| Crystal | Symmetry | System | Functional | Remark | Result |
|---|---|---|---|---|---|
| monoclinic Mg2Pb5S5Se2 | Cm, monoclinic | - | r²SCAN | - | cell length a 7.098 Å; unit-cell parameter b 4.098 Å; c lattice constant 24.02 Å |
| tetragonal Co2AlSiGe2 | P-4m2, tetragonal | - | RPA@r²SCAN | - | E_mix (ref. CoSiGe and CoAlGe, both P4/nmm) -7.524 meV per atom |
| tetragonal Y7TaIr6Au2 | I4/mmm, tetragonal | intermediate pair | r²SCAN | doubtful | pair interaction energy E_int (negative values indicate attraction) -0.011 eV |
| imiterite (Ag2HgS2) | - | (010)-oriented surface, 7.9 Å thick film | mTASK | - | conduction band minimum below the vacuum level 3.49 eV |
| WRuCu2Al6 | Amm2 | neutral Ru-on-Al antisite (site 3 of 6), 30-atom cell | PBEsol | - | near-Fermi-level density of states (DOS, window half-width ≈ 0.4 eV) 0.428 states/eV per atom |
| monoclinic Ge3Si4C3 | Cm, monoclinic | neutral vacancy on the germanium sublattice (next to 4 Si), supercell size: 30 atoms | PBEsol | - | near-Fermi-level density of states (DOS, window half-width ≈ 0.4 eV) 0.162 states/eV per atom |
| rhombohedral V3Mo4 | R-3, rhombohedral | iron substitutional on molybdenum (next to 2 Mo and 6 V), substituted fraction x = 1/16 | HSE06 | - | near-Fermi-level density of states (DOS, window half-width ≈ 0.4 eV) 0.501 states/eV per atom |
| tetragonal SrRuSi3 | I4mm, tetragonal | neutral silicon-on-ruthenium antisite defect, supercell size: 25 atoms | HSE06 | - | near-Fermi-level density of states (DOS, window half-width ≈ 0.4 eV) 0.323 states/eV per atom |